Computed values

compound & space group & system & theory & remark & volume [Å3/atom] \\
\hline
trigonal RhSrNaF6 & P312, #149 & biaxially strained by +1.6% in the (0001) plane & PBEsol & - & 15 \\
hexagonal SnPt2U & P63/mmc, #194 & - & PET-OMat-S (machine-learned potential) & doubtful: it relaxed to a cell whose proportions differ from the given one's by over 8% & 23 \\
monoclinic Bi3SbSe3 & P21/m, #11 & - & HSE06 & - & 33 \\
triclinic PdS6Br2 & P-1, #2 & - & r2SCAN+rVV10 & - & 24 \\